Simulation summary

HSE06 ΔSCF on r2SCAN+rVV10 geometries run on non-crystalline HfO2 carrying 6.7 fluorine atoms per nm² of surface, surface Hf atom (bonded to 3 O and 3 F, and to O of the adsorbate; 2.7 Å below the adsorbate-free surface's top heavy atom) beside intact adsorbed H2O, coverage 0.84 per nm² (remark: its lab check passed, but had no case like this; one small patch, and a learned potential made the glass; the surface is metastable, as it has a lower form; a bond of the surface opens; less sure for a transition metal in a compound) finished: Hf 4f7/2 binding energy shift relative to the substrate peak = 0.75 eV
r2SCAN ΔSCF on r2SCAN+rVV10 geometries run on low-cristobalite SiO2(101) covered with OCH3 at an areal density of 4.9 nm⁻², Hf atom (bonded to 4 Cl, and to 2 O of the surface) of intact adsorbed HfCl4, coverage 0.61 per nm² (remark: not checked against measurements; less sure for a transition metal in a compound) finished: Hf 4f7/2 CLS relative to Hf coordinated to 4 Cl in an isolated HfCl4 molecule = -2.24 eV, ΔBE_initial(Hf 4f7/2) vs. Hf bonded to 4 Cl in HfCl4(g) = -1.39 eV, electronic relaxation part of the hafnium 4f7/2 XPS shift, referenced to Hf attached to 4 Cl in HfCl4 vapour = -0.85 eV
HSE06 ΔSCF on r2SCAN+rVV10 geometries run on pristine AlN(10-10), Hf atom (in C9H24HfN3; bonded to 3 N, and to 2 N of the surface) of reacted Hf(NEtMe)4 (split into C9H24HfN3 (on Al and N) and C3H8N (on Al)), coverage 0.59 per nm² (remark: not checked against measurements; other products may be lower; less sure for a transition metal in a compound) finished: Hf 4f7/2 BE shift (ref. Hf bound to 4 N in gaseous TEMAH) = 1.17 eV